Calculated properties

Crystal; Case; Method; Remark; Core-level In 3d binding-energy shift (relative to its element's mean in the defect-free film, mean over 11 sites where that is In) [eV]; Core-level In 3d binding-energy shift (relative to its element's mean in the defect-free film, lowest of 11 sites where that is In) [eV]; Core-level In 3d binding-energy shift (relative to its element's mean in the defect-free film, highest of 11 sites where that is In) [eV]; Core-level In 3d binding-energy shift (relative to its element's mean in the defect-free film, mean over the 3 sites where it's bonded to 4 O) [eV]; Core-level In 3d binding-energy shift (relative to its element's mean in the defect-free film, mean over the 6 sites where it's bonded to 5 O) [eV]; Core-level Zn 2p binding-energy shift (relative to its element's mean in the defect-free film, mean over 11 sites where that is Zn) [eV]
amorphous InGaZnO4 (cooled at 3 K/ps); metal atom (of those within 4 Å) whose 1s level changes most at an O vacancy (charge +2); HSE06 ΔSCF on r²SCAN geometries; "not checked against measurements; a learned potential made the glass; without the cell's charged background, about 0.2 eV higher per unit of positive charge; some sites include a lasting rearrangement of the glass"; 0.35; 0.01; 1.03; 0.56; 0.24; 0.77